Simulation summary

HSE06 on r2SCAN geometries run on amorphous In2O3, In atom (bonded to 5 O and 1 H; to 6 O without the defect; 2.00 Å from the defect) at an O vacancy holding two H (charge +2; as one H on metal and a hydroxyl; the missing O was bonded to 4 In; nearest metals In at 2.1 Å, In at 2.1 Å, In at 2.4 Å, In at 2.6 Å and In at 3.5 Å) (remark: such values missed their lab check, which had only other elements; a learned potential made the glass) finished: ¹¹⁵In NMR quadrupolar coupling parameter C_Q = -240 MHz
r2SCAN on HSE06 geometries run on θ-aluminum oxide in No. 12, oxygen divacancy (V_O–V_O), charge +1, spin 1/2, on the O site with 3 Al at a mean 1.83 Å and the O site with 3 Al at a mean 1.79 Å, about C1 symmetry, nucleus: O with 3 Al at 1.76 to 1.88 Å, 1.78 Å from the atom with the most spin (remark: this charge is never the stable one) finished: quadrupolar coupling constant χ of oxygen-17 = 4.02 MHz, Voronoi spin population of the atom = 0.029 electrons
DFT (PBEsol) run on SiO2(101) (α-cristobalite, 4.9 single silanols/nm²), band of the bend of OH bonded to Ru and Si (one mode per cell) at the reacting site after the step O-Ru(C5H5)* + HCOOH → O-Ru(O2CH)* + CpH (earlier: RuCp2 binds at O-H and loses Cp as CpH), 1.6 nm² cell (remark: not checked against measurements; the product may have lower forms) finished: infrared intensity per cell for polarization perpendicular to the surface = 49 km/mol
HISS run on 4H-silicon carbide, magnesium-silicon pair (Mg_Si–Si_C), on the quasi-cubic site of C and the quasi-cubic site of Si, net spin 1 μB at charge +1 and 0 μB at charge 0, in a metastable form at charge +1 (remark: one charge is never the lowest (negative U); such values missed their lab check) finished: E_rel (q = +1, from the q = 0 geometry) = 0.31 eV, electron–phonon coupling strength (Huang–Rhys factor) in charge state +1, from the geometry of charge state 0 = 9.6, effective harmonic phonon energy of the q = +1 potential energy curve in the +1/0 configuration coordinate diagram = 25 meV, E_rel (q = 0, from the q = +1 geometry) = 0.64 eV, electron–phonon coupling strength (Huang–Rhys factor) in charge state 0, from the geometry of charge state +1 = 20, effective harmonic phonon energy of the q = 0 potential energy curve in the +1/0 configuration coordinate diagram = 29 meV
optB88-vdW//rev-vdW-DF2 run on CH3C(CH)NH2(a) → CH3C(C)NH2(a) + H(a) on CoSi2(110)-Co/Si (remark: not checked against measurements) finished: ΔE_rxn (species adsorbed separately) = 0.50 eV
r2SCAN with HSE06 band edges run on monoclinic Al7BN8 in No. 8, interstitial palladium (Pd_i), an ordered alloy, in the growth that favours it most, with chemical potentials relative to the elements of -0.13 eV for Pd (remark: a lower state may be missing; the host itself is unstable; the chemical potentials are unsure; not checked against measurements) finished: formation energy in the +2 charge state with the Fermi level at the valence band maximum = 0.81 eV, formation energy in the +1 charge state with the Fermi level at the valence band maximum = 1.72 eV, formation energy in the 0 charge state with the Fermi level at the valence band maximum = 3.40 eV, energy of defect formation with the Fermi level at the gap centre = 3.40 eV
rev-vdW-DF2 run on reaction Ru(C6H6)(tmm)* → Ru(cyclo[CCHCHCHCHCH])(tmm)* + H* on Ru(0001) precovered with 10.1 H per nm², 1.59 nm² cell, tmm: trimethylenemethane (remark: this method missed its lab check on clean surfaces' barriers; the barrier may be too high, as the path starts above the reactants' lowest state; the search may have missed a lower arrangement of the layer; any barrier to entering the layer is left out) finished: Ea,app (from the gas-phase reactant) = -0.76 eV
r2SCAN ΔSCF on r2SCAN+rVV10 geometries run on (-111)-oriented monoclinic HfO2 after surface hydroxylation (2.3 × 10¹⁴ terminal and 2.3 × 10¹⁴ bridging OH groups/cm²), surface Hf atom (bonded to 7 O, and to N of the adsorbate; 1.9 Å below the adsorbate-free surface's top heavy atom) beside reacted W(NtBu)2(NMe2)2 (turned into C12H31N4OW (with OH from the slab, on Hf and O)), coverage 0.57 per nm² (remark: its lab check passed, but had no case like this; other products may be lower; less sure for a transition metal in a compound) finished: Hf 4f7/2 BE shift from the substrate signal = 0.14 eV, initial-state component of the Hf 4f7/2 binding energy shift with respect to the substrate line = 0.23 eV, Hf 4f7/2 core-level shift from the substrate line (final-state part only) = -0.09 eV
DFT (r2SCAN) run on amorphous InGaZnO_x (In/Ga/Zn molar ratio 1/1/2), H on metal at interstitial H (charge -1) (remark: such values missed their lab check, which had only other elements; a learned potential made the glass; some sites include a lasting rearrangement of the glass; most sites probably have a lower form) finished: ²H NQCC magnitude abs(C_Q), averaged over the 10 sites where it is bonded to 1 In and 1 Zn = 0.062 MHz, ²H NQCC magnitude abs(C_Q), averaged over the 7 sites where it is bonded to 2 Zn = 0.044 MHz
optB88-vdW//rev-vdW-DF2 run on reaction Hf(CH3O)(MeCp)(CH3)* → Hf(MeCp)(CH3)* + CH3O* on Hf/N-terminated HfN(100) (remark: the same calculation in rev-vdW-DF2 missed its lab check) finished: activation barrier relative to the adsorbed reactant = 1.15 eV
harmonic transition-state theory on optB88-vdW//rev-vdW-DF2 run on the reaction Co(CO)3(NO)* → Co(CO)3* + NO* on Co/Si-terminated CoSi(100) precovered with 3.4 CO per nm², 1.17 nm² cell (remark: the same calculation in rev-vdW-DF2 missed its lab check on clean surfaces' barriers; an adsorbed state may be short-lived; it may split as it lands; the barrier may be too high, as the path starts above the reactants' lowest state; may be too fast, as any rise to the separated fragments isn't counted) finished: 200 °C forward rate constant, log10(k/s⁻¹) = 7.6, 300 °C forward rate constant, log10(k/s⁻¹) = 8.5, 400 °C forward rate constant, log10(k/s⁻¹) = 9.1
B3LYP-D4/C-PCM run on second intermediate in the aqueous cleavage of the Si-N bond of Si(NH2)F2-N(SiH3)2 (a cluster model of silicon nitride) by HF with HCl, 3 further explicit waters, etchant at 1 mol/L, its parts already together, associative path; at this point: adduct finished: silicon–nitrogen separation along the bond to the leaving group = 1.786 angstrom, new-bond length d(Si–O) = 1.962 angstrom, bond angle between the newly attached and departing groups = 177 deg
DFT (r2SCAN) run on cubic Cu (copper) in No. 225, (100) cleavage through a layer of substitutional Be on Cu sites, 3.92 Be per nm² or 1 per 4 primitive cells of the plane, neutral cell, cut between atomic planes 1.79 Å apart finished: cleavage stress σ at an opening of 2.2 Å (unrelaxed) = 5.09 GPa
HISS run on H_i in a-In-Ga-Mg-O (In:Ga:Mg = 1:1:1) (remark: a learned potential made the glass; not checked against measurements; some of its traps are shallow in r2SCAN, and may ionise in a larger cell) finished: standard deviation among sites of the thermodynamic charge transition level (+1/-1) = 0.19 eV, SD of the (+1/-1) CTL over sites, with any downhill hop taken in both charge states = 0.18 eV
r2SCAN+rVV10 run on monoclinic (P21/c) HfO2 with La on 6.25% of cation sites and H on 3.12% of anion sites, stress-free, one quasi-random Hf30La2O62H2 cell (remark: not checked against measurements) finished: bulk modulus (Voigt–Reuss–Hill average) = 174 GPa, Hill-averaged shear modulus = 94 GPa
hybrid DFT (HSE06) run on Al2O3/GaN(0001) with Ga_Al near the interface, 4.9 Å into the amorphous Al2O3 from interface 2, the N face, (000-1), of GaN against Al2O3, at a site bonded to 5 O, Fermi level at the VBM of GaN, against α-Ga and fcc Al (remark: one site in one model; includes a wider rearrangement of the stack; not converged with the cell's size; a hybrid's energy for a metal is a doubtful reference; not checked against measurements) finished: E^f (q = -2) = 11.63 eV